{"compound": "aqueous cleavage of the Si-O bond of Si(CH3)3-OSiH3 (a cluster model of a low-k organosilicate) by H2O2 (keeping its O-O bond)", "system": "explicit solvation by 3 further H2O, 1 mol dm⁻³ etchant, by an associative mechanism", "method": "r²SCAN-D4/SMD//B3LYP-D4", "remark": "this method missed its lab check; in ωB97M-V/SMD it lies below a neighboring minimum, so is no barrier from that side", "ΔG_TS1 vs. isolated reactants (Si–O bond making plus 2 H transfers, T = 25 °C) [kJ mol⁻¹]": 121.5, "Gibbs free energy of TS2 (Si–O bond cleavage with 2 H transfers) relative to the separated reactants at 25 °C [kJ mol⁻¹]": 119.0}